DFT results

formula, system, functional, Hirshfeld atomic charge of Se [e], net Hirshfeld charge of the phenyl ligand [e], Hirshfeld atomic charge of Cl [e]
gaseous SePhCl, name: chloro(phenyl)selenium, ωB97X-D3(BJ), 0.10, 0.03, -0.13